Simulation summary

When Re3WON7H4 in #26 is calculated with HSE06, the computed electronic band gap is 0.84 eV.